* TiBe in Pm-3m: r2SCAN meta-GGA D(E_F) 0.24 per eV per atom
* RbI3O8 in P-4, no. 81: r2SCAN+rVV10 mean Rb Bader volume 23.8 Å3, mean I Bader volume 16.4 Å3, mean O Bader volume 16.2 Å3